| Crystal | Space group | Case | Method | Work function [eV] |
|---|---|---|---|---|
| ZrCu2Ga | P63/mmc | (10-10) facet, film thickness 3.6 Å | SG4 | 3.64 |